Calculated properties

ωB97M-V/C-PCM//B3LYP-D4 gives the reaction CH$_3$C(O)OOH + SiH(SiH$_3$)$_2$(OSiH$_3$) → CH$_3$COOH + Si(OH)(SiH$_3$)$_2$(OSiH$_3$) in aqueous solution (1 M in pure H2O, no dissociation, no explicit solvent waters) (remark: checked against only a few measurements) a ΔG at 25 °C of -430.1 kJ/mol.
LC-ωPBE-D3(BJ)/SMD//B3LYP-D4 predicts that the reaction H$_2$O$_2$ + Si(GeH$_3$)$_4$ → H$_2$O + Si(GeH$_3$)$_3$(OGeH$_3$) in aqueous solution (1 M in pure H2O, no dissociation, no explicit solvent waters) (remark: checked against only a few measurements) has a ΔG at 25 °C of -392.1 kJ/mol.
r²SCAN-D4/SMD//B3LYP-D4 predicts that the aqueous reaction SiF(CH2SiH3)3 + H2O → SiH3(CH3) + SiF(OH)(CH2SiH3)2 (undissociated molecules at 1 mol/L in pure water, no explicit solvent) (remark: checked against only a few measurements) has a ΔG at 25 °C of -101.2 kJ/mol.
r²SCAN-D4/SMD//B3LYP-D4 predicts that the reaction Si(OH)(CH$_3$)$_2$(OSiH$_3$) + HF → SiF(OH)(CH$_3$)$_2$ + SiH$_3$(OH) in aqueous solution (1 M in pure H2O, no dissociation, no explicit solvent waters) (remark: checked against only a few measurements; the continuum hydrates HF too weakly) has a ΔG at 25 °C of -38.2 kJ/mol.
PBE0-D3(BJ)/SMD//B3LYP-D4 gives the transformation of Nb(O)(OH)2(NHNb(O)(OH)2) into Nb(O)(OH)2(NH2) and Nb(O)(OH)2(OOH) by reaction with H2O2 under aqueous conditions (undissociated molecules at 1 mol/L in pure water, no explicit solvent) (remark: checked against only a few measurements) a ΔG at 25 °C of -46.6 kJ/mol.
PBE0-D3(BJ)/SMD//B3LYP-D4 gives the reaction SiHF$_2$(GeH$_3$) + H$_2$O → SiF$_2$(OH)(GeH$_3$) + H$_2$ in aqueous solution (1 M in pure H2O, no dissociation, no explicit solvent waters) (remark: checked against only a few measurements) a ΔG at 25 °C of -87.2 kJ/mol.
DLPNO-CCSD(T)/CBS//B3LYP-D4 plus ωB97M-V/SMD solvation predicts that the aqueous reaction HF + H8F2O5Si5 (SMILES F[Si]1(F)O[SiH2]O[SiH2]O[SiH2]O[SiH2]O1) → SiF3(OSiH2OSiH2OSiH2OSiH2OH) (undissociated molecules at 1 mol/L in pure water, no explicit solvent) (remark: checked against only a few measurements; the continuum hydrates HF too weakly) has a ΔG at 25 °C of 8.0 kJ/mol.
r²SCAN-D4/SMD//B3LYP-D4 gives the aqueous-phase reaction of CH$_3$COOH with Si(NH$_2$)$_3$(NHSiH$_3$) to form Si(NH$_2$)$_3$(OC(O)(CH$_3$)) and SiH$_3$(NH$_2$) (1 M in pure H2O, no dissociation, no explicit solvent waters) (remark: checked against only a few measurements) a ΔG at 25 °C of -27.8 kJ/mol.
DLPNO-CCSD(T)/CBS//B3LYP-D4 plus ωB97M-V/SMD solvation gives the reaction H$_2$O + SiH$_2$(OH)(GeH$_3$) → SiH$_2$(OH)$_2$ + GeH$_4$ in aqueous solution (1 M in pure H2O, no dissociation, no explicit solvent waters) (remark: checked against only a few measurements) a ΔG at 25 °C of -98.4 kJ/mol.
ωB97M-V/C-PCM//B3LYP-D4 gives the aqueous-phase reaction of H$_2$SO$_4$ with In(OH)$_2$(AsH$_2$)(H$_2$O) to form S(O)$_2$(OH)(OIn(OH)$_2$(H$_2$O)) and AsH$_3$ (1 M in pure H2O, no dissociation, no explicit solvent waters) (remark: checked against only a few measurements) a ΔG at 25 °C of -21.4 kJ/mol.
ωB97M-V/C-PCM//B3LYP-D4 predicts that the transformation of Zr(OH)$_3$(OZr(OH)$_3$) into ZrF(OH)$_3$ and Zr(OH)$_4$ by reaction with HF under aqueous conditions (1 M in pure H2O, no dissociation, no explicit solvent waters) (remark: checked against only a few measurements) has a ΔG at 25 °C of -50.4 kJ/mol.
PBE0-D3(BJ)/SMD//B3LYP-D4 gives the reaction H$_2$O + GeH$_2$(OH)(SnH$_3$) → GeH$_2$(OH)$_2$ + SnH$_4$ in aqueous solution (1 M in pure H2O, no dissociation, no explicit solvent waters) (remark: checked against only a few measurements) a ΔG at 25 °C of 3.4 kJ/mol.
PBE0-D3(BJ)/SMD//B3LYP-D4 gives the reaction SiH$_2$F(GeH$_3$) + H$_2$O$_2$ → SiH$_2$F(OGeH$_3$) + H$_2$O in aqueous solution (1 M in pure H2O, no dissociation, no explicit solvent waters) (remark: checked against only a few measurements) a ΔG at 25 °C of -443.7 kJ/mol.
PBE0-D3(BJ)/SMD//B3LYP-D4 predicts that the aqueous reaction NH2OH + Ga(OH)2(NHGa(OH)2(H2O))(H2O) → Ga(OH)2(ONH2)(H2O) + Ga(OH)2(NH2)(H2O) (undissociated molecules at 1 mol/L in pure water, no explicit solvent) (remark: checked against only a few measurements) has a ΔG at 25 °C of -32.9 kJ/mol.
r²SCAN-D4/SMD//B3LYP-D4 predicts that the aqueous-phase reaction of CH$_3$COOH with Si(OH)(OSiH$_3$)$_3$ to form Si(OSiH$_3$)$_3$(OC(O)(CH$_3$)) and H$_2$O (1 M in pure H2O, no dissociation, no explicit solvent waters) (remark: checked against only a few measurements) has a ΔG at 25 °C of 23.1 kJ/mol.
r²SCAN-D4/SMD//B3LYP-D4 predicts that the aqueous-phase reaction of CH$_3$COOH with Si(OH)$_3$(NHSiH$_3$) to form Si(OH)$_3$(OC(O)(CH$_3$)) and SiH$_3$(NH$_2$) (1 M in pure H2O, no dissociation, no explicit solvent waters) (remark: checked against only a few measurements) has a ΔG at 25 °C of -15.8 kJ/mol.
PBE0-D3(BJ)/SMD//B3LYP-D4 gives the reaction HF + GaCl$_2$(PH$_2$)(H$_2$O) → PH$_3$ + GaFCl$_2$(H$_2$O) in aqueous solution (1 M in pure H2O, no dissociation, no explicit solvent waters) (remark: checked against only a few measurements; the continuum hydrates HF too weakly) a ΔG at 25 °C of -33.6 kJ/mol.
PBE0-D3(BJ)/SMD//B3LYP-D4 gives the aqueous reaction CH3COOH + Si(OH)3(OSiF(OH)2) → SiF(OH)2(OC(O)(CH3)) + Si(OH)4 (1 M in pure H2O, no dissociation, no explicit solvent waters) (remark: checked against only a few measurements) a ΔG at 25 °C of 31.5 kJ/mol.
PBE0-D3(BJ)/SMD//B3LYP-D4 gives the aqueous process that converts NH$_3$ + Zn(OH)(OZn(OH)(H$_2$O)$_2$)(H$_2$O)$_2$ to Zn(OH)(NH$_2$)(H$_2$O)$_2$ + Zn(OH)$_2$(H$_2$O)$_2$ (1 M in pure H2O, no dissociation, no explicit solvent waters) (remark: checked against only a few measurements) a ΔG at 25 °C of 28.4 kJ/mol.
r²SCAN-D4/SMD//B3LYP-D4 predicts that the aqueous-phase reaction of CH$_3$COOH with Si(OH)$_4$ to form Si(OH)$_3$(OC(O)(CH$_3$)) and H$_2$O (1 M in pure H2O, no dissociation, no explicit solvent waters) (remark: checked against only a few measurements) has a ΔG at 25 °C of 24.7 kJ/mol.
LC-ωPBE-D3(BJ)/SMD//B3LYP-D4 gives the aqueous reaction HF + H16Si10 (SMILES [SiH2]1[SiH]2[SiH2][SiH]3[SiH2][SiH]1[SiH2][SiH]([SiH2]2)[SiH2]3) → H15FSi10 (SMILES F[Si]12[SiH2][SiH]3[SiH2][SiH]([SiH2][SiH]([SiH2]3)[SiH2]1)[SiH2]2) + H2 (undissociated molecules at 1 mol/L in pure water, no explicit solvent) (remark: checked against only a few measurements; the continuum hydrates HF too weakly) a ΔG at 25 °C of -63.1 kJ/mol.
PBE0-D3(BJ)/SMD//B3LYP-D4 predicts that the reaction H$_2$O$_2$ + Si$_2$H$_6$ → SiH$_3$(OOH) + SiH$_4$ in aqueous solution (1 M in pure H2O, no dissociation, no explicit solvent waters) (remark: checked against only a few measurements) has a ΔG at 25 °C of -43.1 kJ/mol.
PBE0-D3(BJ)/SMD//B3LYP-D4 predicts that the aqueous reaction H2O + Si(OH)3(AsH2) → Si(OH)4 + AsH3 (undissociated molecules at 1 mol/L in pure water, no explicit solvent) (remark: checked against only a few measurements) has a ΔG at 25 °C of -78.5 kJ/mol.
r²SCAN-D4/SMD//B3LYP-D4 gives the reaction Si(NH$_2$)$_3$(NHCH$_3$) + HF → CH$_3$(NH$_2$) + SiF(NH$_2$)$_3$ in aqueous solution (1 M in pure H2O, no dissociation, no explicit solvent waters) (remark: checked against only a few measurements; the continuum hydrates HF too weakly) a ΔG at 25 °C of -106.6 kJ/mol.
r²SCAN-D4/SMD//B3LYP-D4 predicts that the reaction Cl$_2$ + Ge(OH)$_2$(GeH$_3$)$_2$ → GeH$_3$Cl + GeCl(OH)$_2$(GeH$_3$) in aqueous solution (1 M in pure H2O, no dissociation, no explicit solvent waters) (remark: checked against only a few measurements) has a ΔG at 25 °C of -322.3 kJ/mol.
DLPNO-CCSD(T)/CBS//B3LYP-D4 plus ωB97M-V/SMD solvation predicts that the solution-phase reaction Ti(OH)$_3$(OTi(OH)$_3$) + H$_2$SO$_4$ = Ti(OH)$_3$(OS(O)$_2$(OH)) + Ti(OH)$_4$ (as written, in water) (1 M in pure H2O, no dissociation, no explicit solvent waters) (remark: checked against only a few measurements) has a ΔG at 25 °C of 1.2 kJ/mol.
ωB97M-V/C-PCM//B3LYP-D4 predicts that the aqueous reaction CH3C(O)OOH + GeH(GeH3)(SiH3)2 → CH3COOH + GeH(SiH3)2(OGeH3) (undissociated molecules at 1 mol/L in pure water, no explicit solvent) (remark: checked against only a few measurements) has a ΔG at 25 °C of -326.1 kJ/mol.
r²SCAN-D4/SMD//B3LYP-D4 predicts that the transformation of Zr(OH)$_3$(OHf(OH)$_3$) into Hf(OH)$_4$ and Zr(OH)$_4$ by reaction with H$_2$O under aqueous conditions (1 M in pure H2O, no dissociation, no explicit solvent waters) (remark: checked against only a few measurements) has a ΔG at 25 °C of 5.6 kJ/mol.
r²SCAN-D4/SMD//B3LYP-D4 predicts that the reaction HF + [B(OH)$_4$]⁻ → H$_2$O + [BF(OH)$_3$]⁻ in aqueous solution (1 M in pure H2O, no dissociation, no explicit solvent waters) (remark: ωB97M-V favors borates' fluorination far too much, to judge by measurements; the continuum hydrates HF too weakly) has a ΔG at 25 °C of -58.1 kJ/mol.
r²SCAN-D4/SMD//B3LYP-D4 predicts that the aqueous reaction HCl + Ti(OH)3(OSi(OH)3) → Si(OH)4 + TiCl(OH)3 (undissociated molecules at 1 mol/L in pure water, no explicit solvent) (remark: checked against only a few measurements) has a ΔG at 25 °C of -33.5 kJ/mol.
LC-ωPBE-D3(BJ)/SMD//B3LYP-D4 gives the aqueous reaction H3PO4 + [Si(OH)3(OB(OH)3)]⁻ → Si(OH)3(OP(O)(OH)2) + [B(OH)4]⁻ (undissociated molecules at 1 mol/L in pure water, no explicit solvent) (remark: checked against only a few measurements) a ΔG at 25 °C of 16.2 kJ/mol.
PBE0-D3(BJ)/SMD//B3LYP-D4 gives the reaction Si(NH$_2$)$_2$(NHSiH$_3$)$_2$ + H$_2$O → NH$_3$ + Si(OH)(NH$_2$)(NHSiH$_3$)$_2$ in aqueous solution (1 M in pure H2O, no dissociation, no explicit solvent waters) (remark: checked against only a few measurements) a ΔG at 25 °C of -46.9 kJ/mol.